PBEsol gives RuCuCaSi$_{2}$ [I$\bar{4}$m2, tetragonal] a lowest optical-branch frequency at the BZ center (negative for an imaginary mode) of 160.5 cm-1.